[r²SCAN] cubic CsRbAuBr [#216]: volume = 38 Å³/atom